Relaxed structures from a DFT study of cleavage through a sheet of S on Si sites in the (001) plane of MoSi2 (I4/mmm); C11b structure, 2.44 S per nm² or 1 per 4 primitive cells of the plane, neutral cell, cut between atomic planes 1.33 Å apart, with Si outermost on both sides

They can include metastable forms, forms that only their symmetry keeps from distorting, and reference structures, such as a clean host or a free molecule. Many lattices were held, and may come from another functional. Learned potentials proposed many of the starting structures, and made any amorphous part.

A slab (12 Mo, 1 S and 23 Si atoms), relaxed in r2SCAN with the first 12 atoms held:
36
Lattice="6.4041 0 0 0 6.4041 0 0 0 22.9" pbc="T T F"
Si 1.602 1.601 10.159
Si 4.804 1.601 10.159
Si 1.602 4.803 10.159
Si 4.804 4.803 10.159
Mo 0.001 -0.001 11.446
Mo 3.203 -0.001 11.446
Mo 0.001 3.202 11.446
Mo 3.203 3.202 11.446
Si 1.602 1.601 12.734
Si 4.804 1.601 12.734
Si 1.602 4.803 12.734
Si 4.804 4.803 12.734
Si 0.001 -0.001 6.355
Si 3.203 -0.001 6.357
Si 0.001 3.202 6.357
Si 3.203 3.202 6.356
Mo 1.602 1.601 7.576
Mo 4.804 1.601 7.576
Mo 1.602 4.802 7.576
Mo 4.804 4.802 7.576
Si 0.001 -0.001 8.845
Si 3.203 -0.001 8.845
Si 0.001 3.202 8.845
Si 3.203 3.202 8.843
Si 0.001 -0.001 14.029
Si 3.203 3.202 13.99
Si 3.203 -0.001 14.055
Si 0.001 3.202 14.055
Mo 1.638 1.636 15.338
Mo 4.768 1.636 15.338
Mo 1.638 4.767 15.338
Mo 4.768 4.767 15.338
Si 0.001 -0.001 16.481
Si 3.203 -0.001 16.591
Si 0.001 3.202 16.591
S 3.203 3.202 16.611

A periodic cell of the crystal with a sheet of the guest (12 Mo, 1 S and 23 Si atoms), relaxed in r2SCAN with its height free:
36
Lattice="6.4041 0 0 0 6.4041 0 -1.601 -1.601 11.7404" pbc="T T T"
Si 0.04 0.04 0.691
Si 3.163 0.04 0.691
Si 0.04 3.163 0.691
Si 3.163 3.163 0.69
Mo 4.804 4.804 1.925
Mo 1.602 1.602 1.97
Mo 4.803 1.601 1.956
Mo 1.601 4.803 1.956
Si 3.213 3.213 3.25
Si -0.011 -0.011 3.256
Si 3.213 -0.012 3.254
Si -0.012 3.213 3.254
Si 1.6 1.6 4.58
Si 4.804 1.6 4.58
Si 1.6 4.804 4.58
Si 4.804 4.804 4.572
Mo -0.001 -0.001 5.868
Mo 3.203 -0.002 5.871
Mo -0.002 3.203 5.871
Mo 3.203 3.203 5.859
Si 1.596 1.596 7.158
Si 4.808 1.596 7.158
Si 1.596 4.808 7.158
Si 4.808 4.808 7.158
Si 3.202 3.202 8.411
Si -0.001 -0.001 8.49
Si 3.201 0.001 8.483
Si 0.001 3.201 8.483
Mo 1.613 1.613 9.797
Mo 4.79 1.616 9.795
Mo 1.616 4.79 9.795
Mo 4.789 4.789 9.794
Si 0 0 11.056
Si 3.202 -0.001 11.084
Si -0.001 3.202 11.084
S 3.201 3.201 11.058
